Relaxed structures from a DFT study of interstitial O near the interface of amorphous Al2O3 on bixbyite In2O3(001)

They can include metastable forms and reference structures, such as a clean host or a free molecule. Learned potentials proposed many of the starting structures, and made any amorphous part.

A periodic cell (Al44In48O139, charge -1, net moment 1 μB), relaxed in r2SCAN:
231
Lattice="10.1571 0 0 0 10.1571 0 0 0 26.5713" pbc="T T T"
O 6.433 3.986 0.16
O 1.921 4.484 0.272
O 3.862 9.447 0.359
In 2.652 7.754 0.976
In 7.854 2.692 1.136
In 0.059 4.957 1.104
In 0.209 9.845 1.091
In 7.6 7.755 1.166
In 5.273 0.556 1.265
In 2.684 2.774 1.267
In 5.365 5.41 1.317
O 9.297 1.25 2.097
O 1.182 6.436 2.144
O 6.298 9.088 2.139
O 4.178 4.017 2.246
O 3.999 6.777 2.344
O 1.71 9.164 2.422
O 8.717 4.137 2.489
O 6.8 6.343 2.547
O 9.068 8.664 2.479
O 3.651 1.323 2.556
O 6.489 1.73 2.628
O 1.347 3.639 2.693
In 7.814 0.119 3.344
In 2.644 5.241 3.339
In 9.962 2.672 3.703
In 0.468 7.759 3.67
In 5.504 7.757 3.691
In 4.906 2.667 3.784
In 2.652 0.148 4.012
In 7.785 5.222 4.088
O 1.339 1.7 4.84
O 6.434 3.673 4.836
O 9.095 6.808 4.815
O 3.987 8.721 4.769
O 8.731 1.266 4.881
O 3.647 4.135 4.921
O 1.716 6.355 4.892
O 6.776 9.188 4.864
O 1.236 9.105 5.222
O 4.087 1.331 5.291
O 9.2 4.026 5.273
O 6.307 6.435 5.251
In 0.144 0.491 6.24
In 2.674 2.702 6.242
In 7.766 2.692 6.248
In 0.149 5.582 6.24
In 2.661 7.775 6.234
In 7.745 7.777 6.227
In 5.218 9.964 6.226
In 5.209 4.897 6.257
O 6.325 1.36 7.197
O 1.258 4.044 7.219
O 4.09 6.439 7.211
O 9.175 9.114 7.192
O 1.708 1.276 7.593
O 6.789 4.124 7.57
O 8.724 6.356 7.565
O 6.403 8.749 7.639
O 3.633 9.205 7.556
O 9.105 1.724 7.656
O 4.013 3.66 7.689
O 1.331 6.813 7.665
In 7.745 0.163 8.416
In 2.675 5.24 8.449
In 0.491 2.699 8.774
In 5.562 2.702 8.789
In 4.857 7.791 8.762
In 9.944 7.783 8.773
In 2.672 0.164 9.115
In 7.764 5.245 9.101
O 6.412 6.824 9.847
O 4.009 1.73 9.943
O 9.11 3.665 9.878
O 1.322 8.758 9.9
O 6.785 1.277 9.96
O 1.71 4.126 10
O 3.629 6.378 9.98
O 8.715 9.215 9.953
O 6.365 4.061 10.319
O 9.187 6.438 10.347
O 4.085 9.149 10.33
O 1.246 1.365 10.37
In 5.19 0.528 11.332
In 7.782 2.709 11.284
In 0.136 4.882 11.305
In 5.247 5.607 11.285
In 2.676 7.819 11.305
In 7.719 7.794 11.285
In 0.114 9.998 11.31
In 2.675 2.679 11.353
O 4.141 4.029 12.176
O 6.274 9.13 12.249
O 9.176 1.372 12.387
O 1.228 6.429 12.351
O 8.751 4.119 12.647
O 6.798 6.37 12.619
O 6.424 1.812 12.652
O 4.026 6.878 12.694
O 9.086 8.771 12.657
O 1.677 9.19 12.669
O 1.361 3.651 12.767
O 3.627 1.3 12.858
In 7.67 0.133 13.433
In 2.738 5.269 13.375
In 0.391 7.742 13.798
In 4.925 2.737 13.859
In 9.988 2.733 13.916
In 5.51 7.751 13.936
In 7.873 5.318 14.15
In 2.572 0.059 14.28
O 3.84 4.259 14.815
O 8.912 6.99 14.889
O 6.969 8.977 14.899
O 4.154 9.031 15.034
O 1.075 1.419 15.074
O 6.728 3.572 15.089
O 8.688 1.129 15.21
O 5.801 1.243 15.224
O 2.164 6.295 15.233
O 9.35 4.178 15.339
O 6.104 6.155 15.264
O 1.115 8.908 15.439
Al 7.257 2.001 15.789
Al 7.995 8.088 15.953
Al 4.781 0.135 16.108
Al 10.144 0.186 16.083
Al 6.026 4.739 16.247
O 3.351 1.169 16.277
Al 3.076 4.944 16.277
O 1.618 3.887 16.414
Al 1.72 7.335 16.633
Al 1.925 2.104 16.706
Al 0.076 4.798 16.707
O 9.149 9.067 16.918
O 4.64 4.083 17.119
O 0.166 6.527 17.18
O 7.459 4.884 17.388
O 7.053 7.622 17.36
O 0.633 1.106 17.513
O 7.318 2.061 17.558
O 2.893 6.146 17.623
O 5.574 9.904 17.611
O 1.512 8.528 17.989
O 9.771 3.959 18.302
Al 9.917 8.128 18.323
Al 8.01 3.484 18.401
Al 7.586 6.332 18.383
O 2.458 2.782 18.463
Al 4.181 3.197 18.558
Al 5.866 8.31 18.602
Al 6.531 0.82 18.723
O 4.161 8.008 19.028
Al 0.796 0.741 19.244
Al 1.102 3.604 19.332
Al 2.611 8.736 19.346
O 5.037 1.824 19.392
Al 3.337 6.213 19.395
O 6.225 6.608 19.415
O 8.936 6.935 19.389
O 4.304 4.567 19.645
O 6.871 9.415 19.602
O 9.806 9.551 19.56
O 2.484 0.298 19.728
O 6.94 3.902 19.712
O 7.756 1.461 20.041
O 0.314 2.214 20.156
O 1.886 4.901 20.216
O 2.08 7.344 20.275
Al 5.958 5.31 20.582
Al 8.336 9.854 20.601
Al 3.926 1.026 20.785
Al 6.49 2.567 20.913
O 4.199 6.227 21.222
Al 8.625 6.739 21.177
Al 3.696 4.278 21.419
Al 9.255 2.288 21.544
O 3.109 2.505 21.505
Al 1.659 6.168 21.623
O 5.537 1.228 21.739
O 7.35 5.667 21.688
O 8.168 8.383 21.705
O 5.456 3.963 21.783
O 3.67 9.53 21.758
O 9.219 0.563 22.003
O 10.062 6.074 21.974
O 7.746 2.948 22.119
Al 3.923 7.742 22.141
O 0.137 3.389 22.507
O 2.476 4.686 22.68
O 5.7 7.912 22.687
Al 1.828 2.881 22.811
O 2.312 7.388 22.826
O 1.527 1.006 22.961
Al 6.913 4.264 23.078
Al 7.292 8.453 23.229
Al 2.947 10.155 23.228
Al 0.038 0.123 23.411
Al 9.935 4.954 23.4
Al 5.763 1.2 23.48
O 4.73 7.801 23.837
O 7.022 10.091 23.946
O 0.072 8.616 23.971
O 6.089 5.483 24.111
O 4.164 0.861 24.151
O 6.134 2.766 24.164
O 8.394 4.709 24.16
O 7.969 7.427 24.438
Al 1.729 7.706 24.532
O 1.655 3.169 24.596
O 0.822 5.877 24.559
O 2.45 9.367 24.674
O 9.519 1.094 24.791
Al 4.77 6.266 24.98
Al 2.296 4.875 25.173
Al 7.458 5.865 25.227
O 4.092 4.548 25.316
Al 7.965 0.398 25.404
Al 9.452 7.8 25.433
O 3.066 6.761 25.479
Al 0.483 2.282 25.598
Al 5.249 3.226 25.612
Al 3.224 0.454 25.773
O 6.007 6.689 26.309
O 0.869 8.079 26.335
O 8.612 9.179 26.331
O 4.195 1.982 26.447
O 1.591 1.181 26.545
O 6.915 1.19 26.501
O 8.768 6.363 26.536
O 9.565 3.238 26.558

A periodic cell (Al44In48O139, charge -2), relaxed in r2SCAN:
231
Lattice="10.1571 0 0 0 10.1571 0 0 0 26.5713" pbc="T T T"
O 7.045 1.058 0.043
O 1.31 1.448 0.111
O 6.3 3.797 0.277
O 1.914 4.655 0.284
O 3.928 9.234 0.533
In 2.78 2.758 0.95
In 0.277 9.957 1.037
In 0.049 4.965 1.118
In 2.627 7.729 1.082
In 7.649 7.784 1.113
In 7.819 2.65 1.193
In 5.366 5.374 1.27
In 5.271 0.484 1.396
O 9.281 1.255 2.181
O 4.137 3.98 2.189
O 1.156 6.452 2.207
O 6.359 9.056 2.222
O 3.999 6.707 2.406
O 3.626 1.348 2.546
O 8.714 4.125 2.546
O 9.088 8.675 2.478
O 1.674 9.195 2.469
O 1.361 3.6 2.62
O 6.803 6.321 2.57
O 6.482 1.687 2.737
In 2.61 5.174 3.284
In 7.851 0.094 3.365
In 4.869 2.68 3.743
In 9.991 2.679 3.672
In 5.521 7.713 3.676
In 0.452 7.787 3.678
In 2.649 0.173 3.99
In 7.78 5.219 4.089
O 9.099 6.814 4.847
O 4.007 8.718 4.764
O 8.746 1.257 4.926
O 1.339 1.71 4.868
O 6.411 3.669 4.853
O 3.638 4.13 4.92
O 1.726 6.333 4.902
O 6.796 9.178 4.913
O 4.085 1.328 5.303
O 9.198 4.025 5.303
O 6.312 6.43 5.295
O 1.252 9.11 5.254
In 0.147 0.494 6.243
In 2.68 2.7 6.235
In 7.765 2.681 6.231
In 5.206 4.881 6.245
In 0.16 5.582 6.228
In 2.674 7.76 6.205
In 7.747 7.771 6.24
In 5.225 9.955 6.205
O 6.327 1.35 7.206
O 1.264 4.043 7.23
O 4.093 6.427 7.219
O 9.183 9.113 7.214
O 1.714 1.278 7.61
O 6.791 4.111 7.581
O 8.732 6.353 7.585
O 3.637 9.191 7.558
O 9.104 1.722 7.681
O 4.016 3.655 7.697
O 1.339 6.814 7.674
O 6.406 8.747 7.665
In 7.749 0.159 8.419
In 2.676 5.239 8.443
In 0.495 2.696 8.773
In 5.57 2.694 8.784
In 4.856 7.785 8.758
In 9.948 7.778 8.776
In 2.678 0.155 9.113
In 7.763 5.238 9.102
O 4.014 1.722 9.939
O 9.112 3.658 9.881
O 6.41 6.821 9.855
O 1.325 8.755 9.906
O 6.787 1.271 9.964
O 1.713 4.121 9.996
O 3.627 6.379 9.982
O 8.717 9.209 9.966
O 6.368 4.057 10.323
O 4.092 9.147 10.335
O 1.247 1.355 10.376
O 9.183 6.432 10.353
In 5.195 0.528 11.344
In 2.677 2.67 11.35
In 7.783 2.699 11.291
In 0.131 4.87 11.302
In 5.248 5.606 11.288
In 2.683 7.822 11.312
In 7.722 7.791 11.297
In 0.117 9.988 11.328
O 4.135 4.029 12.155
O 1.225 6.428 12.328
O 6.278 9.129 12.268
O 9.169 1.359 12.39
O 6.421 1.812 12.65
O 8.75 4.113 12.643
O 6.796 6.364 12.621
O 1.345 3.641 12.743
O 4.032 6.877 12.698
O 9.092 8.757 12.669
O 1.69 9.182 12.675
O 3.627 1.293 12.847
In 2.72 5.266 13.354
In 7.665 0.115 13.474
In 0.4 7.72 13.816
In 4.915 2.736 13.869
In 9.993 2.723 13.926
In 5.515 7.742 13.965
In 7.871 5.309 14.153
In 2.584 0.053 14.302
O 3.755 4.213 14.777
O 8.922 6.963 14.899
O 6.992 8.93 14.934
O 4.178 9.038 15.047
O 1.076 1.407 15.058
O 6.695 3.599 15.057
O 8.685 1.123 15.201
O 5.825 1.228 15.189
O 2.139 6.315 15.198
O 9.314 4.143 15.344
O 6.124 6.165 15.288
O 1.11 8.908 15.426
Al 7.263 2.04 15.753
Al 7.993 8.023 16.017
Al 4.816 0.142 16.129
Al 10.138 0.15 16.091
Al 3.05 4.938 16.25
O 3.365 1.173 16.251
Al 6.092 4.761 16.303
O 1.576 3.891 16.38
Al 1.702 7.312 16.641
Al 1.919 2.105 16.699
Al 0.012 4.763 16.747
O 9.159 9.03 16.936
O 4.636 4.127 17.061
O 0.153 6.5 17.204
O 7.502 4.88 17.422
O 0.636 1.079 17.489
O 7.261 2.145 17.487
O 7.103 7.566 17.467
O 2.881 6.15 17.588
O 5.664 9.934 17.618
O 1.503 8.518 17.969
O 9.768 3.937 18.335
O 2.456 2.807 18.403
Al 9.917 8.054 18.368
Al 4.168 3.238 18.497
Al 8.006 3.417 18.548
Al 7.564 6.25 18.564
Al 6.579 0.939 18.706
Al 5.947 8.384 18.669
O 4.202 8.056 18.971
Al 0.806 0.693 19.218
O 5.042 1.888 19.278
Al 1.109 3.583 19.342
Al 2.642 8.745 19.3
Al 3.31 6.195 19.371
O 8.952 6.907 19.52
O 2.517 0.311 19.639
O 4.272 4.573 19.599
O 6.279 6.795 19.601
O 9.835 9.486 19.588
O 6.984 9.604 19.642
O 6.94 4.217 19.737
O 7.844 1.929 19.833
O 0.365 2.156 20.098
O 1.888 4.917 20.189
O 2.079 7.36 20.226
Al 3.968 1.067 20.711
Al 5.918 5.496 20.741
Al 8.431 9.633 20.727
Al 6.486 2.801 20.869
O 4.189 6.269 21.12
Al 9.19 2.31 21.399
Al 3.664 4.268 21.371
Al 8.621 6.726 21.385
O 3.096 2.499 21.464
O 5.631 1.339 21.557
Al 1.666 6.193 21.619
O 3.698 9.607 21.68
O 5.411 4.043 21.799
O 9.263 0.584 21.905
O 7.314 5.687 21.865
O 8.034 8.34 21.862
Al 3.973 7.804 22.04
O 7.707 2.953 22.143
O 10.108 6.074 22.074
O 0.116 3.413 22.281
O 2.464 4.681 22.644
Al 1.76 2.921 22.77
O 2.431 7.38 22.767
O 5.4 7.714 23.008
O 1.585 1.085 23.096
Al 3.068 0.138 23.212
Al 6.945 4.323 23.198
Al 6.036 1.337 23.278
Al 0.033 0.206 23.407
Al 10.124 4.854 23.525
Al 6.952 8.464 23.469
O 7.237 0.081 23.767
O 4.49 0.827 23.938
O 0.283 8.726 23.966
O 6.258 2.821 24.182
O 8.491 4.732 24.183
O 6.089 5.514 24.328
O 8.069 7.452 24.43
O 1.187 3.492 24.481
Al 1.922 7.718 24.487
O 0.914 6.075 24.588
O 2.904 9.224 24.551
O 9.473 1.166 24.753
Al 5.152 6.999 24.885
Al 2.423 4.975 25.186
O 5.68 8.747 25.157
Al 7.605 5.892 25.267
O 3.387 6.654 25.279
Al 7.986 0.334 25.387
O 3.806 3.902 25.4
Al 9.641 7.775 25.358
Al 4.313 9.88 25.471
Al 0.289 2.417 25.606
Al 5.252 3.008 25.618
O 1.081 8.127 26.281
O 8.792 9.165 26.298
O 4.421 1.543 26.366
O 8.927 6.396 26.546
O 6.26 6.644 26.455
O 9.375 3.375 26.563

A periodic cell (Al44In48O139, charge +2), relaxed in HSE06:
231
Lattice="10.1571 0 0 0 10.1571 0 0 0 26.5713" pbc="T T T"
O 9.694 3.245 0.047
O 6.445 3.962 0.241
O 3.868 9.393 0.419
In 0.001 4.963 1.143
In 2.625 7.798 1.105
In 0.181 9.832 1.125
In 7.883 2.661 1.194
In 7.65 7.709 1.214
In 5.303 0.468 1.335
In 2.778 2.61 1.31
In 5.332 5.447 1.284
O 9.307 1.239 2.114
O 1.216 6.363 2.088
O 6.351 9.046 2.186
O 4.216 3.977 2.252
O 4.017 6.756 2.423
O 1.364 3.65 2.457
O 8.742 4.117 2.517
O 9.102 8.637 2.498
O 1.672 9.155 2.458
O 3.696 1.25 2.627
O 6.803 6.298 2.557
O 6.512 1.685 2.66
In 2.701 5.199 3.346
In 7.836 0.102 3.402
In 10.011 2.677 3.698
In 0.486 7.729 3.709
In 5.54 7.729 3.742
In 4.948 2.652 3.823
In 2.682 0.13 4.089
In 7.791 5.211 4.121
O 1.381 1.735 4.809
O 9.113 6.793 4.822
O 4.016 8.709 4.788
O 8.784 1.273 4.878
O 6.463 3.665 4.858
O 3.668 4.112 4.921
O 1.733 6.343 4.851
O 6.801 9.168 4.892
O 1.262 9.107 5.233
O 4.113 1.325 5.323
O 9.243 4.022 5.254
O 6.341 6.421 5.276
In 0.17 0.501 6.258
In 2.708 2.702 6.278
In 7.804 2.693 6.27
In 5.238 4.89 6.29
In 0.17 5.574 6.263
In 2.691 7.762 6.252
In 7.771 7.772 6.266
In 5.246 9.963 6.265
O 6.367 1.362 7.192
O 1.291 4.047 7.225
O 4.109 6.435 7.211
O 9.199 9.12 7.187
O 1.73 1.278 7.582
O 6.827 4.126 7.574
O 8.755 6.354 7.567
O 1.349 6.81 7.643
O 6.424 8.754 7.649
O 3.654 9.201 7.559
O 9.144 1.73 7.652
O 4.05 3.669 7.691
In 7.773 0.171 8.431
In 2.702 5.247 8.469
In 0.514 2.711 8.795
In 5.597 2.711 8.806
In 4.876 7.799 8.784
In 9.972 7.791 8.785
In 2.695 0.174 9.127
In 7.788 5.256 9.122
O 6.435 6.832 9.842
O 6.815 1.301 9.943
O 4.03 1.746 9.94
O 9.136 3.681 9.882
O 1.348 8.771 9.888
O 8.748 9.219 9.939
O 1.726 4.136 9.999
O 3.652 6.397 9.975
O 6.384 4.079 10.317
O 9.214 6.446 10.335
O 4.1 9.168 10.323
O 1.273 1.376 10.357
In 5.211 0.549 11.33
In 7.809 2.734 11.293
In 0.164 4.903 11.324
In 5.272 5.626 11.299
In 2.695 7.84 11.313
In 7.742 7.807 11.288
In 0.134 10.015 11.311
In 2.694 2.7 11.364
O 4.145 4.064 12.192
O 6.307 9.159 12.217
O 9.2 1.395 12.378
O 1.258 6.452 12.351
O 6.436 1.831 12.617
O 6.821 6.383 12.604
O 9.107 8.792 12.638
O 8.787 4.143 12.652
O 4.045 6.903 12.686
O 1.69 9.216 12.655
O 1.396 3.681 12.783
O 3.634 1.344 12.852
In 7.691 0.162 13.419
In 2.764 5.306 13.407
In 4.949 2.779 13.827
In 0.4 7.764 13.79
In 10.008 2.758 13.925
In 5.523 7.788 13.916
In 7.901 5.336 14.161
In 2.557 0.096 14.27
O 4.001 4.415 14.854
O 8.938 7.001 14.88
O 6.976 9.003 14.857
O 6.735 3.615 15.041
O 4.169 9.111 14.984
O 1.065 1.432 15.083
O 8.681 1.151 15.197
O 5.811 1.324 15.185
O 2.105 6.285 15.245
O 6.176 6.231 15.258
O 9.363 4.173 15.366
O 1.114 8.919 15.425
Al 7.274 2.057 15.78
Al 7.961 8.077 15.911
Al 4.775 0.231 16.044
Al 10.128 0.183 16.079
Al 5.919 4.757 16.146
O 3.342 1.229 16.274
Al 3.089 4.991 16.299
O 1.651 3.912 16.441
Al 1.703 7.36 16.637
Al 1.899 2.114 16.735
Al 0.089 4.8 16.735
O 9.112 9.054 16.886
O 4.617 4.099 17.162
O 0.178 6.522 17.241
O 7.381 4.904 17.345
O 6.994 7.68 17.344
O 0.607 1.091 17.519
O 5.62 10.051 17.526
O 7.335 2.121 17.56
O 3.049 6.277 17.574
O 1.412 8.567 17.976
O 9.754 3.983 18.343
Al 7.375 6.329 18.346
Al 9.816 8.098 18.292
Al 7.971 3.57 18.386
Al 5.845 8.504 18.446
O 2.4 2.779 18.512
Al 4.117 3.216 18.575
Al 6.536 0.915 18.703
O 4.183 8.245 18.942
Al 0.718 0.672 19.241
O 5.89 6.49 19.24
Al 3.825 6.427 19.263
Al 2.557 8.729 19.268
O 5.012 1.855 19.413
Al 1.038 3.542 19.416
O 8.704 6.937 19.389
O 6.814 9.473 19.557
O 9.711 9.486 19.595
O 6.904 3.941 19.736
O 4.173 4.574 19.696
O 2.41 0.244 19.769
O 7.713 1.484 20.091
O 2.196 7.22 20.081
O 0.227 2.131 20.158
O 1.76 4.677 20.564
Al 5.853 5.284 20.619
Al 8.222 9.838 20.624
Al 3.893 0.966 20.75
Al 6.403 2.575 20.915
O 4.356 6.345 21.205
Al 8.438 6.781 21.182
Al 3.541 4.161 21.394
Al 1.5 6.268 21.37
Al 9.122 2.243 21.492
O 3.021 2.372 21.479
O 5.486 1.198 21.746
O 5.351 3.928 21.797
O 7.172 5.734 21.758
O 7.86 8.385 21.755
O 3.705 9.462 21.785
O 9.938 6.126 21.889
O 9.103 0.526 22.022
O 7.654 2.961 22.139
Al 3.945 7.708 22.197
O 0.074 3.337 22.461
O 2.27 7.282 22.689
Al 1.744 2.721 22.771
O 2.677 4.399 22.924
O 1.453 0.873 22.97
Al 6.774 4.216 23.125
Al 2.924 10.118 23.207
Al 9.818 4.909 23.269
Al 6.991 8.349 23.306
Al 10.09 0.07 23.385
Al 5.69 1.174 23.479
O 5.249 7.834 23.499
O 0.061 8.564 23.943
O 6.901 10.034 24.007
O 8.317 4.679 24.122
O 4.084 0.863 24.169
O 6.071 2.717 24.212
O 5.962 5.338 24.341
O 0.789 5.732 24.416
O 7.928 7.38 24.433
Al 1.634 7.637 24.39
O 1.545 2.995 24.566
Al 2.297 4.675 24.644
O 2.592 9.165 24.611
O 9.457 1.023 24.811
O 3.122 6.467 24.848
Al 5.072 6.718 24.917
Al 7.504 5.79 25.274
Al 7.911 0.332 25.413
Al 9.444 7.76 25.418
Al 0.448 2.162 25.607
O 3.891 4.195 25.568
Al 3.244 0.327 25.766
Al 5.341 3.028 25.764
O 3.733 6.739 26.135
O 0.958 7.891 26.212
O 6.244 6.774 26.358
O 8.654 9.14 26.355
O 1.586 1.062 26.544
O 6.931 1.209 26.523
O 4.257 1.803 26.534
O 2.731 4.288 26.475
O 8.845 6.306 26.534

A periodic cell (Al44In48O139, charge -1, net moment 1 μB), relaxed in HSE06:
231
Lattice="10.1571 0 0 0 10.1571 0 0 0 26.5713" pbc="T T T"
O 1.56 1.194 0.001
O 9.538 3.224 0.006
O 6.364 3.913 0.246
O 1.888 4.472 0.295
O 3.825 9.474 0.41
In 2.627 7.76 0.964
In 7.836 2.667 1.131
In 0.022 4.964 1.069
In 7.565 7.751 1.136
In 0.18 9.831 1.079
In 5.261 0.56 1.261
In 2.665 2.771 1.263
In 5.331 5.402 1.298
O 9.28 1.232 2.12
O 6.278 9.08 2.15
O 1.141 6.412 2.163
O 4.144 4.031 2.271
O 3.97 6.776 2.355
O 1.672 9.16 2.449
O 8.71 4.127 2.494
O 6.77 6.337 2.548
O 9.031 8.653 2.491
O 3.636 1.33 2.579
O 6.468 1.707 2.654
O 1.348 3.61 2.723
In 7.795 0.107 3.336
In 2.611 5.232 3.325
In 9.946 2.663 3.692
In 0.445 7.756 3.658
In 5.488 7.751 3.674
In 4.884 2.669 3.776
In 2.634 0.143 4.006
In 7.768 5.219 4.07
O 6.415 3.673 4.837
O 9.082 6.799 4.821
O 3.982 8.719 4.773
O 8.717 1.262 4.882
O 1.32 1.688 4.855
O 3.631 4.132 4.934
O 1.702 6.353 4.893
O 6.762 9.179 4.87
O 1.227 9.1 5.231
O 4.073 1.328 5.299
O 9.178 4.027 5.272
O 6.295 6.431 5.251
In 0.131 0.49 6.233
In 2.663 2.699 6.236
In 7.754 2.689 6.236
In 5.196 4.892 6.247
In 0.136 5.58 6.229
In 2.649 7.77 6.223
In 7.729 7.773 6.218
In 5.207 9.96 6.216
O 6.321 1.355 7.19
O 1.249 4.046 7.214
O 4.076 6.435 7.206
O 9.158 9.116 7.182
O 1.697 1.28 7.596
O 9.099 1.723 7.649
O 6.779 4.12 7.564
O 8.714 6.36 7.562
O 6.389 8.751 7.632
O 3.624 9.197 7.552
O 4.007 3.662 7.688
O 1.316 6.809 7.654
In 7.735 0.164 8.407
In 2.666 5.242 8.44
In 0.484 2.701 8.77
In 5.559 2.705 8.782
In 4.845 7.791 8.756
In 9.934 7.785 8.763
In 2.667 0.165 9.111
In 7.756 5.246 9.096
O 6.402 6.825 9.836
O 6.78 1.29 9.941
O 4.007 1.729 9.931
O 9.106 3.669 9.869
O 1.317 8.76 9.883
O 8.713 9.214 9.93
O 1.698 4.129 9.982
O 3.62 6.388 9.964
O 6.361 4.069 10.303
O 9.182 6.437 10.33
O 4.077 9.155 10.316
O 1.247 1.368 10.358
In 5.186 0.535 11.328
In 2.677 2.689 11.346
In 7.775 2.717 11.282
In 0.134 4.888 11.304
In 5.242 5.612 11.282
In 2.675 7.825 11.304
In 7.715 7.798 11.277
In 0.114 10.003 11.3
O 4.13 4.044 12.157
O 6.286 9.146 12.223
O 9.165 1.377 12.365
O 1.23 6.435 12.355
O 6.414 1.816 12.633
O 8.746 4.126 12.629
O 6.797 6.373 12.597
O 9.089 8.779 12.623
O 1.684 9.202 12.637
O 1.35 3.661 12.735
O 4.03 6.879 12.677
O 3.627 1.308 12.833
In 7.669 0.136 13.43
In 2.74 5.273 13.384
In 0.384 7.765 13.789
In 4.923 2.72 13.869
In 9.991 2.736 13.907
In 5.516 7.741 13.939
In 7.872 5.314 14.147
In 2.571 0.062 14.277
O 3.816 4.217 14.793
O 8.912 6.99 14.851
O 6.991 8.951 14.868
O 1.07 1.431 15.042
O 4.179 9.051 14.988
O 6.732 3.564 15.085
O 8.684 1.128 15.185
O 5.816 1.234 15.212
O 6.109 6.124 15.236
O 2.223 6.296 15.241
O 9.355 4.177 15.311
O 1.104 8.941 15.379
Al 7.263 1.998 15.795
Al 8.008 8.077 15.951
Al 4.788 0.133 16.103
Al 0 0.182 16.066
O 3.347 1.162 16.214
Al 6.056 4.732 16.264
Al 3.092 4.912 16.281
O 1.615 3.877 16.382
Al 1.936 2.105 16.695
Al 0.07 4.771 16.705
Al 1.745 7.259 16.68
O 9.167 9.056 16.894
O 4.652 4.075 17.102
O 0.167 6.501 17.147
O 7.056 7.609 17.348
O 7.482 4.879 17.392
O 0.652 1.102 17.487
O 7.327 2.064 17.556
O 2.89 6.098 17.638
O 5.576 9.908 17.61
O 1.529 8.511 17.958
O 9.788 3.949 18.299
Al 9.932 8.139 18.322
O 2.475 2.796 18.434
Al 8.022 3.473 18.425
Al 7.597 6.333 18.394
Al 4.2 3.213 18.573
Al 5.874 8.307 18.623
Al 6.534 0.826 18.738
O 4.157 7.996 19.007
Al 0.809 0.753 19.227
Al 1.129 3.608 19.342
O 5.04 1.83 19.389
Al 3.343 6.219 19.42
O 6.231 6.611 19.409
O 8.954 6.941 19.375
Al 2.612 8.73 19.355
O 9.824 9.568 19.53
O 4.335 4.583 19.642
O 6.915 9.419 19.576
O 2.489 0.301 19.694
O 6.952 3.917 19.72
O 7.759 1.48 20.04
O 0.321 2.221 20.138
O 1.935 4.877 20.243
O 2.032 7.33 20.226
Al 5.971 5.338 20.604
Al 8.368 9.846 20.605
Al 3.909 1.026 20.815
Al 6.486 2.584 20.921
O 4.132 6.223 21.236
Al 8.677 6.759 21.188
Al 3.683 4.299 21.419
Al 9.258 2.302 21.536
O 3.095 2.519 21.509
Al 1.734 6.209 21.64
O 5.52 1.263 21.74
O 7.392 5.678 21.686
O 8.315 8.405 21.726
O 5.463 3.992 21.791
O 3.611 9.573 21.764
O 9.241 0.589 21.99
O 10.121 6.08 21.964
O 7.749 2.954 22.124
O 5.815 8.1 22.12
Al 4.08 7.765 22.251
O 0.144 3.395 22.497
O 2.484 4.684 22.721
Al 1.829 2.889 22.829
O 2.369 7.424 22.836
O 1.514 1.02 23.018
Al 6.931 4.272 23.078
Al 7.163 8.426 23.125
Al 2.925 10.141 23.252
Al 0.019 0.124 23.41
Al 9.973 4.97 23.378
Al 5.735 1.192 23.478
O 4.737 7.778 23.93
O 6.986 10.084 23.922
O 0.109 8.622 23.991
O 8.424 4.745 24.142
O 6.095 5.448 24.149
O 4.136 0.875 24.17
O 6.127 2.75 24.185
O 7.939 7.481 24.393
Al 1.752 7.707 24.52
O 1.617 3.192 24.618
O 0.828 5.904 24.57
O 2.443 9.37 24.719
O 9.487 1.077 24.805
Al 4.767 6.32 24.974
Al 2.285 4.892 25.197
Al 7.477 5.924 25.166
Al 7.919 0.366 25.375
O 4.083 4.579 25.357
Al 9.44 7.829 25.402
Al 0.453 2.275 25.595
Al 5.227 3.238 25.609
O 3.021 6.752 25.572
Al 3.21 0.46 25.783
O 6.025 6.68 26.338
O 8.577 9.171 26.337
O 0.823 8.117 26.395
O 6.913 1.146 26.531
O 4.172 1.987 26.466
O 8.759 6.38 26.51
